First-principles data

Compound & Space group & Method & Volume [A^3/atom] \\
\hline
V3SeCl7 & #186 & r2SCAN & 23.3 \\